{"compound": "low-density amorphous structure of InGaZnO4 at 4.75 grams per cubic centimetre", "system": "O atom (of those within 4 Å) whose 1s level changes most at an O vacancy holding one H (charge +1)", "method": "LAK on r²SCAN geometries", "remark": "such values missed their lab check; a learned potential made the glass; some sites include a lasting rearrangement of the glass", "mean absolute nuclear quadrupole coupling constant C_Q of oxygen-17 across the 3 sites bonded to 2 indium and 1 zinc neighbours [MHz]": 5.27, "size of the quadrupole coupling C_Q of ¹⁷O (mean over the 4 sites where it's bonded to 1 In, 1 Ga and 1 Zn) [MHz]": 4.27, "mean absolute nuclear quadrupole coupling constant C_Q of oxygen-17 across the 3 sites bonded to 1 indium and 3 zinc neighbours [MHz]": 2.05}